DFT results

When orthorhombic La3Rh3Ga (#63) is calculated with r²SCAN, the shear modulus is 9.6 GPa, the Young's modulus is 27.7 GPa, the Poisson ratio is 0.45, the density is 8.32 g/cm³, the hydrostatic bulk modulus is 86.1 GPa and the universal anisotropy index is 7.1.
When YNiGa3 (Pnma) is calculated with r²SCAN, the unscreened plasma energy of free electrons is 3.69 eV, the least unscreened plasma energy over polarisations is 2.29 eV, the lowest plasmon is 14.51 eV, the sunlight absorbed by an opaque piece is 43 %, the daylight through a 10 nm film is 22 % and the width of hyperbolic range is 0.00 eV.
We ran r²SCAN on VWCr (I4mm) and found that its shear modulus is 110 GPa, its Young's modulus is 290 GPa, its Poisson ratio is 0.32, its density is 11.8 g/cm³, its hydrostatic bulk modulus is 264 GPa and its universal anisotropy index is 0.34.
When hexagonal Ti3Te4 (#176) is calculated with r²SCAN+rVV10, the plasma frequency is 1.38 eV, the rms Fermi velocity is 2.21 ×10⁵ m/s, the resistivity times mean free path is 65.2 ×10⁻¹⁶ Ω m², the lowest plasma frequency is 0.99 eV, the highest plasma frequency is 1.94 eV and the resistivity times mean free path along best axis is 34.2 ×10⁻¹⁶ Ω m².